First-principles data

Compound & Space group & Case & Theory & Remark & ρ$_{ph}$(300 K) in the ab plane [micro-ohm cm] & Phonon-limited resistivity along the c axis at 300 K [micro-ohm cm] & EPC constant λ & Mean free path l$_{e}$ of conduction electrons at 300 K [nm] \\
\hline
rocksalt LaSb & Fm-3m, no. 225 & -3% biaxial strain in the (001) plane, other dimensions held & DFT-PBEsol & doubtful & 29.82 & 36.08 & 0.088 & 28.16 \\